## amorphous In-Zn mixed oxide with a molar In-to-Zn ratio of 1:1, Zn atom (neighbours O at 1.89, 1.90, 1.98 and 2.37 Å; nearest metal Zn at 2.81 Å; 2.37 Å from the defect) at interstitial H (charge +1; as a hydroxyl; nearest metals Zn at 2.4 Å, Zn at 2.6 Å, In at 2.6 Å, In at 2.8 Å and In at 3.0 Å)
LAK on r2SCAN geometries results
remark: such values missed their lab check; a learned potential made the glass
C_Q(⁶⁷Zn): 40.0 MHz
EFG asymmetry parameter η: 0.42

## low-density amorphous structure of InGaZnO<sub>4</sub> at 4.75 grams per cubic centimetre, Zn atom (bonded to 3 O and 1 H; to 3 O without the defect; 1.69 Å from the defect) at an O vacancy holding one H (charge -1; as H on metal; the missing O was bonded to 2 Ga and 1 Zn; nearest metals Zn at 1.7 Å, Ga at 1.7 Å, Ga at 2.9 Å, Ga at 3.5 Å and In at 3.8 Å)
LAK on r2SCAN geometries results
remark: such values missed their lab check; a learned potential made the glass; metals trap two of the electrons, and in HSE06 such forms are almost never as stable as charge +1
C_Q(⁶⁷Zn): -22.6 MHz

## amorphous 2:1:3 indium-gallium-zinc oxide, Zn atom (bonded to 3 O and 1 H; to 4 O without the defect; 2.01 Å from the defect) at an O vacancy holding one H (charge +1; as H on metal; the missing O was bonded to 1 In, 1 Ga and 2 Zn; nearest metals Ga at 1.8 Å, Zn at 2.0 Å, Zn at 2.4 Å, In at 2.6 Å and Zn at 3.5 Å)
r2SCAN results
remark: such values missed their lab check; a learned potential made the glass
C_Q(⁶⁷Zn): 29.0 MHz
EFG asymmetry parameter η: 0.47

## amorphous In-Ga-Zn oxide (In:Ga:Zn = 1:1:4), Zn atom (bonded to 4 O; 3.94 Å from the defect) at an O vacancy holding one H (charge -1; as H on metal; the missing O was bonded to 1 In, 1 Ga and 1 Zn; nearest metals Ga at 2.0 Å, In at 2.1 Å, Zn at 2.4 Å, In at 3.2 Å and Zn at 3.5 Å)
r2SCAN results
remark: such values missed their lab check; a learned potential made the glass; it may ionize in a larger cell; metals trap two of the electrons, and in HSE06 such forms are almost never as stable as charge +1; the sign means little, as η is near 1
C_Q(⁶⁷Zn): -14.5 MHz
EFG asymmetry parameter η: 0.95

## amorphous In-Ga-Zn oxide (In:Ga:Zn = 1:1:2), Zn atom (bonded to 4 O at 1.93 to 2.03 Å), defect-free, quenched sample 2
r2SCAN results
remark: such values missed their lab check; a learned potential made the glass
C_Q(⁶⁷Zn): 17.9 MHz
EFG asymmetry parameter η: 0.60

## amorphous Ga-Zn oxide (Ga:Zn = 1:5), Zn atom (bonded to 4 O; 3.62 Å from the defect) at an O vacancy (charge 0; the missing O was bonded to 2 Ga and 1 Zn; nearest metals Ga at 1.4 Å, Ga at 1.6 Å, Zn at 1.7 Å, Zn at 3.3 Å and Zn at 3.4 Å)
LAK on r2SCAN geometries results
remark: such values missed their lab check; a learned potential made the glass
C_Q(⁶⁷Zn): 23.3 MHz

## amorphous In-Zn mixed oxide with a molar In-to-Zn ratio of 1:2, Zn atom (bonded to 4 O at 1.95 to 2.03 Å), defect-free, quenched sample 2
LAK on r2SCAN geometries results
remark: such values missed their lab check; a learned potential made the glass
C_Q(⁶⁷Zn): 18.3 MHz

## amorphous Ga-Zn mixed oxide with a molar Ga-to-Zn ratio of 2:1, Zn atom (bonded to 4 O at 1.87 to 2.08 Å), defect-free, quenched sample 2
HSE06 on r2SCAN geometries results
remark: such values missed their lab check; a learned potential made the glass
C_Q(⁶⁷Zn): 25.9 MHz

## amorphous Ga-Zn oxide (Ga:Zn = 1:1), Zn atom (bonded to 4 O at 1.88 to 2.08 Å), defect-free, quenched sample 1
LAK on r2SCAN geometries results
remark: such values missed their lab check; a learned potential made the glass
C_Q(⁶⁷Zn): 38.1 MHz

## amorphous Ga-Zn oxide (Ga:Zn = 1:2), Zn atom (bonded to 4 O; 3.89 Å from the defect) at an O vacancy (charge 0; the missing O was bonded to 2 Ga and 1 Zn; nearest metals Ga at 1.5 Å, Ga at 1.6 Å, Zn at 2.0 Å, Zn at 2.7 Å and Zn at 3.6 Å)
LAK on r2SCAN geometries results
remark: such values missed their lab check; a learned potential made the glass
C_Q(⁶⁷Zn): 12.4 MHz

## amorphous 1:2:1 indium-gallium-zinc oxide, Zn atom (bonded to 4 O; 3.77 Å from the defect) at interstitial H (charge -1; as H on metal; nearest metals Zn at 1.8 Å, In at 1.9 Å, Zn at 2.8 Å, Ga at 3.0 Å and Zn at 3.2 Å)
HSE06 on r2SCAN geometries results
remark: such values missed their lab check; a learned potential made the glass; usually not the lowest form at this charge; includes a lasting rearrangement of the glass
C_Q(⁶⁷Zn): -14.0 MHz

## amorphous In-Ga-Zn oxide (In:Ga:Zn = 2:1:2), Zn atom (with a share of the trapped electrons; neighbours O at 1.99, 2.06 and 2.14 Å; nearest metal Zn at 2.50 Å; 1.78 Å from the defect) at an O vacancy (charge 0; the missing O was bonded to 1 In, 1 Ga and 2 Zn; nearest metals Zn at 1.6 Å, Ga at 1.8 Å, Zn at 1.8 Å, In at 2.9 Å and Zn at 3.4 Å)
HSE06 on r2SCAN geometries results
remark: such values missed their lab check; a learned potential made the glass
C_Q(⁶⁷Zn): 21.1 MHz
EFG asymmetry parameter η: 0.45